Simulation summary

Within DFT (PBE), InGa3Al2P6 (Cm) is found to have a ⟨d_NN⟩ (P site, 4-fold coordination) of 2.418 Å.